RPBE//r²SCAN+rVV10 gives the ligand transfer F* + SiBr4 → Br* + SiFBr3, which hands Br to a top Zn atom (originally bonded to 5 F) on (110) facet of ZnF₂ (periodic surface cell, 1.65 nm² in area) (remark: not checked against measurements) a lowest bound-state energy found, referenced to the separated reactants of -0.37 eV and a reaction energy from the strongest-bound state located to the separated products of -0.28 eV.
rev-vdW-DF2//r²SCAN+rVV10 gives the ligand transfer F* + TiCl4 → Cl* + TiFCl3, which hands Cl to a top Hf atom (originally bonded to 5 F and 3 O) on F-terminated m-HfO₂(-111) (18.3 F nm⁻²) (periodic surface cell, 1.31 nm² in area) (remark: not checked against measurements; the starting site has a lower form; the surface is metastable, as it has a lower form) a lowest bound-state energy found, referenced to the separated reactants of -0.75 eV.